Calculated properties

Q: What does GGA-PBEsol give for the band of the Si-O stretch of O bonded to Mo and Si (mixed with the bend of OH bonded to Si; one mode per cell) at the reacting site after the step O-H* + Mo(NMe2)4 → O-Mo(NMe2)3* + HNMe2 on (101)-oriented alpha-cristobalite SiO2 with 4.9 Q3 Si-OH surface sites per nm² (computational cell 1.6 nm² in area) (remark: the product may have lower forms)?
A: The mean bond length ⟨r⟩ of the stretching bonds is 1.607 Å.

Q: What does r²SCAN on HSE06 geometries give for the Sc–Si complex (Sc_Hf–Si_Hf) in hafnium dioxide (space group Pca21) (defect charge -2, electron spin 1/2, point symmetry ~C1) (remark: the electron may be partly the host's own)?
A: The total hafnium spin population is 0.05 electrons, the total oxygen spin population is 0.34 electrons, the total scandium spin population is 0.01 electrons and the total silicon spin population is 0.60 electrons.